Simulation summary

3C-carborundum (F-43m, no. 216), magnesium substituting for carbon, neutral, Mg relaxed off-center, resembling a vacancy-interstitial pair by GGA-PBEsol (remark: from a small supercell, whose images affect the defect strongly) -> d(Mg–C) for the 3 closest C neighboring Mg or its starting site 2.11 Å, k_stretch(Mg–C) for the 3 nearest C neighbouring Mg or its starting site 5.4 eV/Å², d(Mg–Si) for the 3 closest Si neighboring Mg or its starting site 2.27 Å, k_stretch(Mg–Si) for the 3 nearest Si neighbouring Mg or its starting site 11.4 eV/Å², Mg–Si distance (4th nearest Si among the neighbors of Mg and of its original site) 2.81 Å, radial force constant for the 4th shortest Mg–Si contact (counting Si atoms neighbouring Mg or its unrelaxed site) 1.4 eV/Å²